Task: estimate the DFT-LDA result for a two-dimensional crystal of NbWS4.
Answer: workfunction 6.18 eV

Task: estimate the r²SCAN result for VTaNbC3 (space group P-3m1) (P-3m1 order with 0% unlike pairs).
Answer: average volume per atom 10.5 Å^3/atom